First-principles data

At the r²SCAN level, Y4GeS3 (R-3m) shows a shear modulus of 53 GPa and a Young's modulus of 131 GPa.
At the r²SCAN level, MgSn2O3 (Pnma) shows a shear modulus of 34 GPa and a Young's modulus of 84 GPa.